First-principles data

| formula | symmetry | case | theory | remark | result |
|---|---|---|---|---|---|
| α-Al2O3 | - | rhenium atom occupying an aluminum lattice site, total spin moment of 1 μB in the -1 charge state and 0 μB in the -2 charge state | HSE | such energies were too low in their lab check | E_abs for electron photoemission to the conduction band from q = -2 (vertical) 2.20 eV; vertical photoluminescence energy for hole capture at charge -2 5.91 eV |
| monoclinic HfO2 | P21/c | F on O's site next to Lu on Hf's site, on the O site with 3 Hf neighbours at a mean 2.08 Å, net spin 0 μB at charge 0 and 1 μB at charge -1 | r²SCAN | depends on the cell's size; one charge would lose its carrier to a band; such energies were too low in their lab check | E_abs for electron photoemission to the conduction band from q = -1 (vertical) 0.61 eV |
| rutile TiO2 | P42/mnm | copper atom occupying a titanium lattice site, total spin moment of 1 μB in the -2 charge state and 0 μB in the -3 charge state | DD-r²SCAN | a lower electronic state was found; depends on the cell's size; such values missed their lab check | E_abs for electron photoemission to the conduction band from q = -3 (vertical) 1.29 eV |
| wurtzite BeO | - | fluorine atom occupying an oxygen lattice site, total spin moment of 0 μB in the +1 charge state and 1 μB in the 0 charge state | DD-r²SCAN | one charge is never the lowest (negative U); such values missed their lab check | E_abs for electron photoemission to the conduction band from q = 0 (vertical) 5.11 eV; vertical photoluminescence energy for hole capture at charge 0 6.60 eV |
| hexagonal La2O3 | P-3m1 | Cr on La's site, net spin 1 μB at charge +2 and 2 μB at charge +1 | r²SCAN | the host also self-traps holes; such energies were too low in their lab check | vertical photoionization energy for hole emission from charge state +2 2.16 eV |
| MgO | Fm-3m | Ga on Mg's site, net spin 0 μB at charge +1 and 1 μB at charge 0 | HISS | one charge is never the lowest (negative U); such values missed their lab check | E_abs for electron photoemission to the conduction band from q = 0 (vertical) 3.05 eV; vertical photoluminescence energy for hole capture at charge 0 4.76 eV |
| β-Ga2O3 | C2/m | pair made of a beryllium atom occupying a gallium lattice site and a vacant oxygen site, Ga site: 4-fold O coordination, mean distance 1.84 Å, O site: 3-fold Ga coordination, mean distance 1.91 Å, net moment 1 μB (q = 0) and 0 μB (q = -1), metastable geometry for q = -1 | HISS | one charge is never the lowest (negative U); such values missed their lab check | E_abs for electron photoemission to the conduction band from q = -1 (vertical) 3.10 eV |
| cubic Sc2O3 | Ia-3 | Al on Sc's site, on the Sc site with 6 O neighbours at a mean 2.12 Å, net spin 0 μB at charge 0 and 1 μB at charge -1 | HISS | such values missed their lab check | E_abs for electron photoemission to the conduction band from q = -1 (vertical) 1.71 eV; vertical photoluminescence energy for hole capture at charge -1 4.95 eV |
| bixbyite In2O3 | Ia-3 | Mg on In's site next to a vacancy of In, on the In site with 6 O neighbours at a mean 2.18 Å and the In site with 6 O neighbours at a mean 2.19 Å, net spin 2 μB at charge 0 and 1 μB at charge -1 | HISS | such values missed their lab check | E_abs for electron photoemission to the conduction band from q = -1 (vertical) 3.11 eV |
| wurtzite AlN | P63mc | pair made of a boron atom occupying an aluminum lattice site and interstitial hydrogen, net magnetization 1 μB (q = 0), 0 μB (q = -1), metastable geometry for q = -1 | DD-r²SCAN | one charge is never the lowest (negative U); such values missed their lab check | E_abs for electron photoemission to the conduction band from q = -1 (vertical) 2.57 eV; vertical photoluminescence energy for hole capture at charge -1 4.08 eV |
| zinc-blende GaP | F-43m | Ta on Ga's site, net spin 2 μB at charge 0 and 1 μB at charge -1 | HISS | the spin is unsure; one charge would lose its carrier to a band; such values missed their lab check | E_abs for electron photoemission to the conduction band from q = -1 (vertical) 0.08 eV; vertical photoluminescence energy for hole capture at charge -1 2.46 eV |
| 4H-SiC | P63mc | Fe on Si's site, on the hexagonal site of Si, net spin 5 μB at charge -1 and 4 μB at charge -2 | r²SCAN | one charge would lose its carrier to a band; such energies were too low in their lab check | E_abs for electron photoemission to the conduction band from q = -2 (vertical) 0.20 eV; vertical photoluminescence energy for hole capture at charge -2 2.40 eV |